First-principles data

one-shot HSE06 on r2SCAN+rVV10 orbitals and geometries run on freestanding (011)-oriented nonpolar Pbcn HfO2 thin film with a thickness of 3 cation layers, indexed on a 4.9 × 5.7 × 5.2 Å cell, bare (remark: not checked against measurements; the film left that phase as it relaxed, and what it became depends on the search) finished: surface excess energy per unit area relative to the parent crystal, averaged over both sides = 1.468 J m⁻², energy with respect to the bulk monoclinic (P21/c) phase = 1221.0 meV per cation